Calculated properties

monoclinic InGa3Al2P4As2 in #8 was studied in HSE06 hybrid DFT, where its theoretical band gap equals 1.86 eV.
Within HSE06 hybrid DFT, tetragonal LiSrP in #129 is found to have a theoretical band gap of 1.53 eV.